DFT results

Calculations on the (110) surface plane of Rh3Pt [I4/mmm, No. 139] with r2SCAN yield a surface energy per unit area of 2.5 J m-2.

Calculations on CuZr2S4 [Fd-3m, No. 227] with r²SCAN+rVV10 yield a formation enthalpy of -1.6 eV/atom.

Calculations on ordered Mg0.125Cd0.875In2Br4 [C2/m, No. 12] with HSEsol yield a mean atomic volume of 32 Å³ per atom.

Calculations on SmTiGe [P4/nmm, No. 129] with r2SCAN (remark: 4f moments left out) yield a magnetic moment per atom of 0.5 μ_B/atom.

Calculations on the (11-20) surface plane of CeCo3Cu2 [P6/mmm, No. 191] with RPBE yield a surface energy per unit area of 1.5 J m-2.

Calculations on the (010) surface plane of ordered Ta0.25Nb0.75VO5 [Pm, No. 6] with r²SCAN+rVV10 yield an electron affinity (semilocal DFT) of 6.44 eV and an ionization potential (semilocal DFT) of 8.82 eV.

With HSE06, we obtain for ordered ZnTe0.75Se0.25 [I-42m, No. 121] a calculated minimum direct energy gap of 2.21 eV and a calculated Eg (with SOC) of 1.94 eV.

With r2SCAN, we obtain for Ni3IrSi4 [P21/m] a mean atomic volume of 13 Å³ per atom.